{"formula": "CsCl-type ClCs", "case": "Schottky pair", "xc": "HSE06", "remark": "not checked against measurements", "formation energy (far apart and fully charged) [eV]": 1.04}
{"formula": "monoclinic Al₂Ge₃La₂", "sg": "C2/m, monoclinic", "case": "(001) face, terminated by La over Ge", "xc": "r2SCAN", "tensile surface stress averaged over directions [N/m]": -0.3}
{"formula": "orthorhombic MoO₃", "case": "Ta dopant on a Mo site, in equilibrium with the host's decomposition products", "xc": "r2SCAN+rVV10 with HSE06 band edges", "remark": "further charges may be stable", "formation energy with Fermi level at valence band top (charge +2) [eV]": -0.08, "formation energy with Fermi level at valence band top (charge +1) [eV]": 1.13, "formation energy with Fermi level at valence band top (charge 0) [eV]": 2.24, "formation energy with Fermi level at valence band top (charge -1) [eV]": 3.65}
{"formula": "MgCd2Se2S", "sg": "Cmc21", "case": "(100) surface, ending in CdSe over MgS", "xc": "r2SCAN+rVV10", "outer atoms move out from slab middle (Se) [Å]": 0.19, "outer atoms move out from slab middle (Cd) [Å]": -0.50}
{"formula": "orthorhombic Bi₂Se₃", "case": "(100) face, terminated by Se over Bi, from the bulk band edges", "xc": "HSE06", "ionization potential [eV]": 5.67}
{"formula": "monoclinic BBa₂Ga₂Ir₂", "sg": "C2/m, monoclinic", "case": "(201̄) face, terminated by Ga over Ir", "xc": "r2SCAN", "outer atoms move out from slab middle (Ga) [Å]": -0.01}
{"formula": "GdAl", "sg": "Cmcm", "case": "(001) surface, ending in half a plane of Al over Gd2Al", "xc": "r2SCAN", "outer atoms move out from slab middle (Al) [Å]": -0.24}
{"formula": "rhombohedral B₂MgO₆Sn", "sg": "R3̄, rhombohedral", "case": "(0001) face, terminated by half a layer of Mg over BO₃", "xc": "r2SCAN", "surface energy [J/m²]": 1.30}
{"formula": "orthorhombic Hg₂MgS₃", "sg": "Imm2, orthorhombic", "case": "antisite S on the Hg sublattice", "xc": "r2SCAN+rVV10 with HSE06 band edges", "remark": "further charges may be stable", "unpaired electrons (charge +2)": 0.00, "unpaired electrons (charge +1)": 1, "unpaired electrons (charge 0)": 0.00}
{"formula": "tetragonal B₂CrMo₂", "sg": "P4/mbm, tetragonal", "case": "(100) face, terminated by half a layer of Cr over B", "xc": "r2SCAN", "work function [eV]": 4.31}
{"formula": "cubic Mg₆O₈Ti", "sg": "Fm3̄m, cubic", "case": "antisite Mg on the Ti sublattice", "xc": "r2SCAN with HSE06 band edges", "remark": "further charges may be stable", "emission width at 300 K (electron capture at charge -1) [eV]": 0.71}
{"formula": "ZrO2", "sg": "P42/nmc", "case": "N migration by the interstitial mechanism, tetragonal, charge +3", "xc": "HSE06", "remark": "The lowest form's or the saddle's largest moves, in the smaller cell and then in HSE06, add up to over 0.8 Å, so HSE06's value is less sure", "migration barrier (in all three dimensions) [eV]": 1.01}
{"formula": "ZnSn0.875Ge0.125As2", "sg": "I-42d", "case": "random alloy", "xc": "r2SCAN+rVV10", "mixing energy [meV/atom]": 3.3, "interaction parameter [eV per shared site]": 0.121, "density [g/cm³]": 5.53, "volume above Vegard's law [%]": 0.0}
{"formula": "orthorhombic Fe₂Hf₃Si₃", "sg": "Cmcm, orthorhombic", "case": "(021) face, terminated by HfFe over Si", "xc": "r2SCAN", "surface energy [J/m²]": 2.25}
{"formula": "GaAlO3", "sg": "Pna21", "case": "(010) surface, ending in 2 O over Ga", "xc": "r2SCAN", "filled surface states above valence top [eV]": 0.88, "empty surface states below conduction bottom [eV]": 0.28, "tensile surface stress averaged over directions [N/m]": 1.8}
{"formula": "rhombohedral As₂Ge₃Se₆", "sg": "R3̄m, rhombohedral", "case": "(011̄8) face, terminated by Se over As", "xc": "r2SCAN+rVV10", "outer atoms move out from slab middle (Se) [Å]": -0.25}